First-principles data

C5H4MnN2O5 (P21) was studied in r²SCAN+rVV10 and HSE06, where its elastic constant (C44) equals 10.0 GPa, its elastic constant (C55) equals 19.5 GPa, its elastic constant (C66) equals 11.3 GPa, its elastic constant (C15) equals -11.8 GPa, its elastic constant (C25) equals -6.7 GPa and its elastic constant (C35) equals -6.1 GPa.

Within r²SCAN+rVV10 and r²SCAN, CaSb₂S₄ (C2) is found to have an elastic constant (C44) of 1.4 GPa, an elastic constant (C55) of 25.5 GPa, an elastic constant (C66) of 5.3 GPa, an elastic constant (C15) of 1.8 GPa, an elastic constant (C25) of 0.5 GPa and an elastic constant (C35) of 2.4 GPa.

Within r²SCAN+rVV10 and r²SCAN, ordered AgGa₀.₅Al₀.₅Te₂ (I-4) is found to have an elastic constant (C11) of 65.7 GPa, an elastic constant (C12) of 41.5 GPa, an elastic constant (C13) of 43.1 GPa, an elastic constant (C33) of 61.0 GPa, an elastic constant (C44) of 23.1 GPa and an elastic constant (C66) of 23.8 GPa.

Within r²SCAN+rVV10 and r²SCAN, defect chalcopyrite CdAl₂Te₄ is found to have an elastic constant (C16) of 0.5 GPa.

Within DFT (r2SCAN), Bi6TiV2O16 (C2) is found to have an elastic constant (C46) of 4.5 GPa.

Within DFT (r2SCAN), La₆ZnGe₂S₁₄ (P3) is found to have an elastic constant (C15) of 2.1 GPa.

LaMnSbO₆ (P312) was studied in r²SCAN+U and HSE06, where its elastic constant (C11) equals 272 GPa, its elastic constant (C12) equals 129 GPa, its elastic constant (C13) equals 99.3 GPa, its elastic constant (C33) equals 189 GPa, its elastic constant (C44) equals 59.8 GPa and its elastic constant (C15) equals 25.4 GPa.

AlNb₃(PO₄)₆ (R3) was studied in DFT (r2SCAN), where its elastic constant (C15) equals 2.3 GPa.

Ba6AsP3 (R3) was studied in r²SCAN+rVV10 and r²SCAN, where its elastic constant (C11) equals 47.9 GPa, its elastic constant (C12) equals 29.0 GPa, its elastic constant (C13) equals 21.7 GPa, its elastic constant (C33) equals 33.3 GPa, its elastic constant (C44) equals 8.8 GPa and its elastic constant (C14) equals 0.7 GPa.

Ag₄CdSi₂S₇ (Cc) was studied in DFT (r2SCAN), where its elastic constant (C11) equals 74.8 GPa, its elastic constant (C12) equals 36.9 GPa, its elastic constant (C13) equals 47.5 GPa, its elastic constant (C22) equals 65.2 GPa, its elastic constant (C23) equals 41.3 GPa and its elastic constant (C33) equals 82.7 GPa.

Within DFT (r2SCAN), lanthanum hafnium oxide (Cmc2₁) is found to have an elastic constant (C11) of 345 GPa, an elastic constant (C12) of 73.0 GPa, an elastic constant (C13) of 103 GPa, an elastic constant (C22) of 140 GPa, an elastic constant (C23) of 49.9 GPa and an elastic constant (C33) of 203 GPa.

Within DFT (r2SCAN), Na₅WO₄N (Cmc2₁) is found to have an elastic constant (C11) of 130 GPa, an elastic constant (C12) of 47.1 GPa, an elastic constant (C13) of 23.2 GPa, an elastic constant (C22) of 104 GPa, an elastic constant (C23) of 40.1 GPa and an elastic constant (C33) of 122 GPa.

Within r²SCAN and HSE06, Gd₃GaO₆ (Cmc2₁) is found to have an elastic constant (C44) of 56.9 GPa, an elastic constant (C55) of 49.5 GPa and an elastic constant (C66) of 47.6 GPa.

BaBAsO5 (P3121) was studied in DFT (r2SCAN), where its elastic constant (C11) equals 136 GPa, its elastic constant (C12) equals 56.7 GPa, its elastic constant (C13) equals 38.6 GPa, its elastic constant (C33) equals 229 GPa, its elastic constant (C44) equals 35.7 GPa and its elastic constant (C14) equals -0.7 GPa.

Ga₂Te₂S (Imm2) was studied in r²SCAN+rVV10 and r²SCAN, where its elastic constant (C11) equals 78.4 GPa, its elastic constant (C12) equals 5.6 GPa, its elastic constant (C13) equals 17.1 GPa, its elastic constant (C22) equals 97.5 GPa, its elastic constant (C23) equals 18.2 GPa and its elastic constant (C33) equals 35.6 GPa.

lanthanum calcium borate (C2) was studied in DFT (r2SCAN), where its elastic constant (C46) equals 3.3 GPa.